PBEsol predicts that a neutral Ge-on-Si antisite (site 1 of 2) in GeSi3O8 (Cmmm) (24-atom cell, from the pure elements) has a defect formation enthalpy ΔH_f of 3.3 eV.
LDA predicts that a neutral S vacancy in 2H-MoS2 (P63/mmc) (24-atom cell, S-rich) (remark: doubtful: it includes the strain energy of another functional's geometry) has a defect formation enthalpy ΔH_f of 3.4 eV.